When C on As's site next to interstitial Li in zinc-blende GaAs in F-43m (charge 0, C3v symmetry, local vibrational mode: the highest of 4, mainly a stretch of Ga-C) is calculated with RPBE at r²SCAN's lattice, the harmonic vibrational frequency (64-site supercell, single k-point) is 526 cm^-1.